Simulation summary

DD-r2SCAN gives Al$_{C}$ in 4H-carborundum (cubic-like C lattice site (k), N↑ − N↓ = 1 at charge +2 and 2 at charge +1 (moments in μB), local-minimum but not lowest-energy structure at charge +1) (remark: the same atoms are lower as another defect; the spin is unsure; such barriers missed their lab check, and real ones can be far lower) a classical capture barrier from the configuration-coordinate curves (electron capture at charge +2) of 2.08 eV and a Marcus capture barrier (electron capture at charge +2) of 0.67 eV. DD-r2SCAN gives O$_{N}$ in AlN (aluminium nitride) (spin state with total moment 1 μB for defect charge 0 and 0 μB for defect charge -1) (remark: one charge is never the lowest (negative U); one vibration describes it poorly; such barriers missed their lab check, and real ones can be far lower) a classical capture barrier from the configuration-coordinate curves (electron capture at charge 0) of 0.10 eV and a Marcus capture barrier (electron capture at charge 0) of 0.04 eV.